| compound | symmetry | system | theory | remark | result |
|---|---|---|---|---|---|
| orthorhombic Sc4S2SeTe3 | Imm2 | - | MACE-MPA-0 (machine-learned potential) | - | lowest zone-centre optic mode frequency (negative when imaginary) -100.4 cm^-1 |
| tetragonal Ag6Ni | I4/mmm | - | MACE-MPA-0 (machine-learned potential) | - | lowest zone-centre optic mode frequency (negative when imaginary) 47.10 cm^-1 |
| tetragonal Pt7Ta | I4/mmm | - | EAM (force field) | - | lowest zone-centre optic mode frequency (negative when imaginary) 66.47 cm^-1 |
| tetragonal MnRb2I4 | I4/mmm | - | LDA | not the ground state | lowest zone-centre optic mode frequency (negative when imaginary) 29.75 cm^-1 |
| NaZnAsO4 | I-4 | - | PBEsol | - | lowest zone-centre optic mode frequency (negative when imaginary) 113.9 cm^-1; average high-frequency dielectric constant 2.967; polarization-averaged long-wavelength refractive index 1.722; birefringence (n_e − n_o) 0.028 |
| monoclinic CaOF | C2/m | - | PBEsol | - | lowest zone-centre optic mode frequency (negative when imaginary) 145.1 cm^-1; average high-frequency dielectric constant 2.752; polarization-averaged long-wavelength refractive index 1.659 |
| trigonal ZnHgCdSe3 | P3m1 | - | MACE-MPA-0 (machine-learned potential) | - | lowest zone-centre optic mode frequency (negative when imaginary) 24.50 cm^-1 |
| orthorhombic Al4InP4N | Imm2 | - | SevenNet-l3i5 (machine-learned potential) | - | lowest zone-centre optic mode frequency (negative when imaginary) 80.46 cm^-1 |
| tetragonal Pd4Pt2NbZr | P4/mmm | - | SevenNet-0 (machine-learned potential) | - | lowest zone-centre optic mode frequency (negative when imaginary) 63.35 cm^-1 |
| UIr3B2 | P6/mmm | +1% uniaxial strain along [0001] | r2SCAN | doubtful | lowest zone-centre optic mode frequency (negative when imaginary) 61.36 cm^-1 |
| rhombohedral Al3Fe3Si | R-3m | - | PBEsol | - | lowest zone-centre optic mode frequency (negative when imaginary) 67.39 cm^-1 |
| orthorhombic lanthanum chromium oxide | Imma | - | PBEsol | - | lowest zone-centre optic mode frequency (negative when imaginary) 75.57 cm^-1 |
| orthorhombic ordered Mg0.75Zn0.25O | Pmmm | (100) in-plane biaxial strain of +2%, no out-of-plane cell relaxation | PBEsol | - | lowest zone-centre optic mode frequency (negative when imaginary) 137.7 cm^-1; average high-frequency dielectric constant 3.706; polarization-averaged long-wavelength refractive index 1.925 |
| hexagonal ZnMn6Ge | P-6m2 | - | MACE-MPA-0 (machine-learned potential) | - | lowest zone-centre optic mode frequency (negative when imaginary) 77.09 cm^-1 |
| CaYLi2Pb2 | P-3m1 | - | PBEsol | - | lowest zone-centre optic mode frequency (negative when imaginary) 66.24 cm^-1 |
| rhombohedral MgPb4Se3Te2 | R-3m | - | PET-OMat-S (machine-learned potential) | - | lowest zone-centre optic mode frequency (negative when imaginary) 28.38 cm^-1 |
| orthorhombic BiYLa2Te2 | Imm2 | - | PBEsol | - | lowest zone-centre optic mode frequency (negative when imaginary) 45.76 cm^-1 |
| orthorhombic In2NiIr2Ti3Si | Amm2 | - | SevenNet-l3i5 (machine-learned potential) | - | lowest zone-centre optic mode frequency (negative when imaginary) 66.43 cm^-1 |
| tetragonal Al5CoWTi3 | P4mm | - | EAM (force field) | doubtful: it relaxed to a cell whose proportions differ from the given one's by over 8% | lowest zone-centre optic mode frequency (negative when imaginary) 34.51 cm^-1 |
| monoclinic C3H5N5 | P21/c | under 4 GPa | rVV10 | - | lowest zone-centre optic mode frequency (negative when imaginary) 34.43 cm^-1 |
| monoclinic Mg2Cd4SeTe5 | Cm | - | PET-OMAD-S (machine-learned potential) | - | lowest zone-centre optic mode frequency (negative when imaginary) 28.71 cm^-1 |
| hexagonal Al6TiCo | P-6m2 | - | EAM (force field) | doubtful: it relaxed to a cell whose proportions differ from the given one's by over 8% | lowest zone-centre optic mode frequency (negative when imaginary) -31.73 cm^-1 |
| trigonal In4SnSe7 | P-3m1 | - | r2SCAN+rVV10 | - | lowest zone-centre optic mode frequency (negative when imaginary) -61.98 cm^-1 |
| tetragonal CrTa2 | I4/mmm | - | PBEsol | - | lowest zone-centre optic mode frequency (negative when imaginary) 135.0 cm^-1 |
| PbGe11 | C222 | - | SevenNet-0 (machine-learned potential) | - | lowest zone-centre optic mode frequency (negative when imaginary) 36.67 cm^-1 |
| AlBN2 | R3m | on the lattice of GaBN2 | PBEsol | - | lowest zone-centre optic mode frequency (negative when imaginary) 301.5 cm^-1 |
| hR24-tungsten triboride | - | - | PET-OMat-S (machine-learned potential) | - | lowest zone-centre optic mode frequency (negative when imaginary) 171.5 cm^-1 |
| cubic TaSn2InO6 | Fm-3m | - | PBEsol | - | lowest zone-centre optic mode frequency (negative when imaginary) -200.8 cm^-1; absorption edge at α = 10 μm⁻¹ 2.971 eV; power reflection coefficient at 589 nm 27.47 %; refractive index at a wavelength of 589 nm 3.188; refractive index at a wavelength of 193 nm 1.450; extinction coefficient at 193 nm 1.821 |
| LiRuPb2O6 | R3 | - | MACE-MPA-0 (machine-learned potential) | doubtful: it relaxed to a cell whose proportions differ from the given one's by over 8% | lowest zone-centre optic mode frequency (negative when imaginary) 68.37 cm^-1 |
| rhombohedral COTe | R3m | - | r2SCAN+D3(BJ) | doubtful: the differences between the cells may be largely numerical noise or rounding | lowest zone-centre optic mode frequency (negative when imaginary) 77.77 cm^-1 |
| cubic CdNiMg2 | Fm-3m | - | HSE06 | - | lowest zone-centre optic mode frequency (negative when imaginary) 79.40 cm^-1 |
| GeHfO3 | R3m | - | vdW-DF-cx | - | lowest zone-centre optic mode frequency (negative when imaginary) 153.2 cm^-1 |